DFT results

Li$_2$Ga$_2$Se$_3$Te in C2 was studied in r2SCAN, where its lowest optical phonon at the zone centre (negative if imaginary) equals 67.50 cm⁻¹.
BaZnO$_2$ in Cmcm (at 8 GPa) was studied in HSE06 (remark: doubtful: differences from other cells or methods may come from unequal k-meshes, smearings or other settings), where its lowest optical phonon at the zone centre (negative if imaginary) equals 91.18 cm⁻¹.